DFT results

Task: estimate the DFT-PBE result for Sc6InAlN8 (Pmmm) (-0.75% uniaxial strain along [100]).
Answer: first-shell Al bond distance (max.) 2.190 Å and average transverse strain 0.159 %

Task: estimate the DFT-r2SCAN result for Ag$_2$Cu$_2$Al (Immm) (-2.4% biaxial strain in the (100) plane).
Answer: first-shell Al bond distance (max.) 2.905 Å and strain along the (100) plane normal 3.056 %